Formula, Symmetry, Functional, Result
Y3RuI3, P21/m, r²SCAN, volumetric mass density 5.44 g/cm^3; energy above the convex hull of competing phases -6 meV per atom; energy of cohesion 4.35 eV per atom; N(E_F) 0.28 per eV per atom
orthorhombic NaMnVO4, Pnma, r2SCAN+U, volumetric mass density 3.70 g/cm^3; energy above the convex hull of competing phases -14 meV per atom
Ni7Pt, Fm-3m, r²SCAN, volumetric mass density 11.15 g/cm^3; energy above the convex hull of competing phases 10 meV per atom; energy of cohesion 4.82 eV per atom; N(E_F) 1.11 per eV per atom
monoclinic Ba2Ca(BO3)2, C2/m, r²SCAN, volumetric mass density 4.72 g/cm^3; energy above the convex hull of competing phases -35 meV per atom; energy of cohesion 6.34 eV per atom
Dy2Mo3O12, P-421m, r2SCANh, volumetric mass density 4.71 g/cm^3; energy above the convex hull of competing phases 8 meV per atom
YV3Co3Sn6, P6mm, r²SCAN, volumetric mass density 8.18 g/cm^3; energy above the convex hull of competing phases 74 meV per atom; energy of cohesion 4.14 eV per atom; N(E_F) 0.41 per eV per atom
tetragonal Ti2WSi2, P4/mbm, r²SCAN, volumetric mass density 7.60 g/cm^3; energy above the convex hull of competing phases -38 meV per atom; energy of cohesion 6.03 eV per atom; N(E_F) 0.31 per eV per atom
monoclinic Nb2O3, C2/c, r²SCAN, volumetric mass density 6.87 g/cm^3; energy above the convex hull of competing phases 40 meV per atom; energy of cohesion 6.80 eV per atom; N(E_F) 0.22 per eV per atom
Ni3GeS, Pmc21, PBEsol, volumetric mass density 7.05 g/cm^3; energy above the convex hull of competing phases 44 meV per atom; N(E_F) 0.50 per eV per atom
orthorhombic MgGe2O5, Pbam, r²SCAN, volumetric mass density 5.15 g/cm^3; energy above the convex hull of competing phases 63 meV per atom; energy of cohesion 5.05 eV per atom
tetragonal CuCd2GaTe4, I-42m, r2SCAN+rVV10, volumetric mass density 5.88 g/cm^3; energy above the convex hull of competing phases 24 meV per atom; energy of cohesion 2.86 eV per atom
MnTa4S8, P63/mmc, r2SCAN+rVV10, volumetric mass density 7.24 g/cm^3; energy above the convex hull of competing phases -12 meV per atom; energy of cohesion 6.01 eV per atom; N(E_F) 0.35 per eV per atom
TlPaO3, Pm-3m, PBEsol, volumetric mass density 9.73 g/cm^3; energy above the convex hull of competing phases -28 meV per atom
monoclinic V3Ni7, C2/m, r²SCAN, volumetric mass density 8.42 g/cm^3; energy above the convex hull of competing phases 58 meV per atom; energy of cohesion 4.83 eV per atom; N(E_F) 0.64 per eV per atom
melilite-type Er2Be2GeO7, -, r²SCAN, volumetric mass density 6.99 g/cm^3; energy above the convex hull of competing phases -6 meV per atom
ThMn4Al8, I4/mmm, r²SCAN, volumetric mass density 5.34 g/cm^3; energy above the convex hull of competing phases -5 meV per atom; energy of cohesion 4.01 eV per atom; N(E_F) 0.44 per eV per atom